Calculated properties

Compound; Case; Functional; Remark; Result
(2×1)-reconstructed Si0.5Ge0.5(100) with each dimer atom capped by a single H; "Si atom (in SiH2; bonded to 2 H, and to Si and Ge of the surface) of reacted SiH2 (inserted into a surface Ge-Si bond), adsorbate coverage of 0.82 per nm²"; PBEsol ΔSCF on r2SCAN+rVV10 geometries; "its lab check passed, but had no case like this; one random arrangement of the alloy; other products may be lower"; "core-level Si 2p3/2 binding energy (from the vacuum level of the adsorbate-free surface, calibrated to one measured line) 104.49 eV; core-level Si 2p3/2 binding-energy shift (relative to the substrate's own line) 0.41 eV"
clean CoSi2(111) with the surface stacking sequence Si/Co/Si; "surface Si atom (bonded to 3 Co and Si, and to I of the adsorbate; level with the adsorbate-free surface's top heavy atom; one of 2 alike) beside reacted SiH2I2 (split into SiH2 (on Co and Si) and 2 × I (on Co and Si)), adsorbate coverage of 0.91 per nm²"; PBEsol ΔSCF on r2SCAN+rVV10 geometries; "its lab check passed, but had no case like this; other products may be lower"; "core-level Si 2p3/2 binding energy (from the Fermi level, calibrated to one measured line) 99.29 eV; core-level Si 2p3/2 binding-energy shift (relative to the substrate's own line) -0.29 eV"